SCAN+rVV10 predicts that GeSiC3 (R-3m, No. 166) has a volume of 10.2 Å^3/atom.